compound & system & theory & remark & in-plane stress along the cell's 5.70 Å edge (of the equally strained bulk crystal, positive if tensile) [GPa] & in-plane stress perpendicular to the cell's 5.70 Å edge (of the equally strained bulk crystal, positive if tensile) [GPa] & in-plane shear stress magnitude along the cell's 5.70 Å edge (of the equally strained bulk crystal) [GPa] & surface stress along the cell's 5.70 Å edge (positive if tensile) [N/m] & surface stress perpendicular to the cell's 5.70 Å edge (positive if tensile) [N/m] & magnitude of the shear surface stress along the cell's 5.70 Å edge [N/m] \\
\hline
unsupported slab model of β-Ga2O3(010) built from 10 cation layers of the C2/m crystal & indexed on a 12.2 × 3.0 × 5.8 Å cell, at -2% biaxial strain, bare & r2SCAN+rVV10 & not checked against measurements & -9.13 & -6.37 & 0.26 & 0.94 & 1.29 & 0.78 \\